First-principles data

We ran r2SCAN+rVV10 on an F atom (bonded to Mo; accepting an H bond from O) of intact adsorbed MoF6 on (1̄11) face of monoclinic-phase HfO₂ hydroxylated to 2.3 terminal and 2.3 bridging OH nm⁻² with 2.3 coadsorbed H₂O nm⁻² (at a coverage of 0.76/nm²) (remark: a bond of the surface opens) and found that its interatomic distance between bonded F and Mo atoms is 1.85 Å, its r(H···A) as hydrogen-bond acceptor from O–H is 2.06 Å and its vertical distance above the highest heavy atom of the adsorbate-free surface is 1.1 Å.